{"compound": "orthorhombic HgRh2Ca2", "space_group": "Immm", "system": "in the Ca2Rh2Zn lattice", "method": "DFT-r2SCAN", "frequency of the lowest Γ-point optical mode (negative values denote imaginary frequencies) [cm-1]": 67.07}
{"compound": "rhombohedral TiSi3C4", "space_group": "R3m", "method": "DFT-PBEsol", "frequency of the lowest Γ-point optical mode (negative values denote imaginary frequencies) [cm-1]": 107.2}
{"compound": "orthorhombic AlPtLa2", "space_group": "Amm2", "method": "PET-MAD-S 1.6 (machine-learned potential)", "frequency of the lowest Γ-point optical mode (negative values denote imaginary frequencies) [cm-1]": 41.24}
{"compound": "YbCo2", "space_group": "Fd-3m", "system": "+2% biaxial strain in the (001) plane", "method": "DFT-r2SCAN", "frequency of the lowest Γ-point optical mode (negative values denote imaginary frequencies) [cm-1]": 115.3}
{"compound": "monoclinic SnIn2Se4", "space_group": "C2/m", "method": "DFT-PBEsol", "frequency of the lowest Γ-point optical mode (negative values denote imaginary frequencies) [cm-1]": 46.78}
{"compound": "cubic RhNb3", "space_group": "Pm-3n", "system": "under biaxial strain of +2% in the (111) plane", "method": "DFT-HSE06", "frequency of the lowest Γ-point optical mode (negative values denote imaginary frequencies) [cm-1]": 104.7}
{"compound": "CdI2-type vanadium diiodide", "space_group": "P-3m1", "system": "+3% uniaxial strain parallel to [1-100]", "method": "DFT (LDA)", "frequency of the lowest Γ-point optical mode (negative values denote imaginary frequencies) [cm-1]": 96.13}
{"compound": "trigonal hafnium tungstate", "space_group": "P-3m1", "method": "rVV10", "remark": "doubtful: it relaxed to a cell whose proportions differ from the given one's by over 8%", "frequency of the lowest Γ-point optical mode (negative values denote imaginary frequencies) [cm-1]": 27.52}
{"compound": "tetragonal Co2ReTi3", "space_group": "P4/mmm", "method": "PET-OMat-S (machine-learned potential)", "frequency of the lowest Γ-point optical mode (negative values denote imaginary frequencies) [cm-1]": 95.88}
{"compound": "trigonal Al2BaGe2O8", "space_group": "P-3", "method": "DFT-r2SCAN", "frequency of the lowest Γ-point optical mode (negative values denote imaginary frequencies) [cm-1]": 78.63}
{"compound": "cubic CuNi4Sc", "space_group": "F-43m", "method": "SevenNet-0 (machine-learned potential)", "frequency of the lowest Γ-point optical mode (negative values denote imaginary frequencies) [cm-1]": 66.25}
{"compound": "hexagonal Sn4GaZnCo6", "space_group": "P6/mmm", "method": "DFT-PBEsol", "frequency of the lowest Γ-point optical mode (negative values denote imaginary frequencies) [cm-1]": 47.92}
{"compound": "HfZrO4", "space_group": "I-4m2", "system": "at 10 GPa", "method": "DFT-r2SCAN", "frequency of the lowest Γ-point optical mode (negative values denote imaginary frequencies) [cm-1]": 120.5, "directionally averaged lattice thermal conductivity κL at 300 K [W/(m K)]": 8.406, "lattice thermal conductivity perpendicular to the c axis at 300 K [W/(m K)]": 10.76, "lattice thermal conductivity κL along c at 300 K [W/(m K)]": 3.704, "mean κ_lat of the monoisotopic crystal at T = 300 K [W/(m K)]": 8.438}
{"compound": "CsBrF6", "space_group": "R-3m", "system": "+0.75% biaxial strain in the (11-20) plane", "method": "DFT-r2SCAN", "frequency of the lowest Γ-point optical mode (negative values denote imaginary frequencies) [cm-1]": 37.62}
{"compound": "CaH2", "space_group": "P42/mnm", "method": "DFT-PBEsol", "frequency of the lowest Γ-point optical mode (negative values denote imaginary frequencies) [cm-1]": 64.97}
{"compound": "orthorhombic Al2In3P3As2", "space_group": "Imm2", "method": "DFT-PBEsol", "frequency of the lowest Γ-point optical mode (negative values denote imaginary frequencies) [cm-1]": 45.21}
{"compound": "monoclinic InY7O12", "space_group": "Pm", "method": "DFT-PBEsol", "frequency of the lowest Γ-point optical mode (negative values denote imaginary frequencies) [cm-1]": -59.93, "mean high-frequency relative permittivity": 4.989, "directionally averaged long-wavelength refractive index": 2.234}
{"compound": "orthorhombic Ti3Sc", "space_group": "Cmcm", "method": "DFT-PBEsol", "frequency of the lowest Γ-point optical mode (negative values denote imaginary frequencies) [cm-1]": 106.2, "electron-phonon coupling parameter": 0.363, "electron mean free path at 300 K [nm]": 3.903}
{"compound": "chalcopyrite AgGaS2", "space_group": "I-42d", "system": "+3% biaxial strain in the (110) plane", "method": "PET-OMat-S (machine-learned potential)", "frequency of the lowest Γ-point optical mode (negative values denote imaginary frequencies) [cm-1]": 32.72}
{"compound": "trigonal Zn3Ag2", "space_group": "P-3m1", "method": "DFT-PBEsol", "frequency of the lowest Γ-point optical mode (negative values denote imaginary frequencies) [cm-1]": 58.48}
{"compound": "orthorhombic Y3MgN", "space_group": "Pmmm", "method": "HSE12s", "frequency of the lowest Γ-point optical mode (negative values denote imaginary frequencies) [cm-1]": 94.83}
{"compound": "rhombohedral Al2Y2Se", "space_group": "R-3m", "method": "DFT-PBEsol", "frequency of the lowest Γ-point optical mode (negative values denote imaginary frequencies) [cm-1]": 130.3, "phonon-limited basal-plane resistivity at 300 K [μΩ·cm]": 30.15, "phonon contribution to the c-axis resistivity at 300 K [μΩ·cm]": 31.93, "electron-phonon coupling parameter": 0.223, "electron mean free path at 300 K [nm]": 13.95}
{"compound": "rhombohedral Ga4ZnP4S", "space_group": "R3m", "method": "PET-OMAD-S (machine-learned potential)", "frequency of the lowest Γ-point optical mode (negative values denote imaginary frequencies) [cm-1]": 52.47, "directionally averaged lattice thermal conductivity κL at 300 K [W/(m K)]": 36.65, "lattice thermal conductivity perpendicular to the c axis at 300 K [W/(m K)]": 38.25, "lattice thermal conductivity κL along c at 300 K [W/(m K)]": 33.45, "mean κ_lat of the monoisotopic crystal at T = 300 K [W/(m K)]": 38.58}
{"compound": "orthorhombic InSc2Y2N5", "space_group": "Immm", "method": "DFT-PBEsol", "frequency of the lowest Γ-point optical mode (negative values denote imaginary frequencies) [cm-1]": 84.97}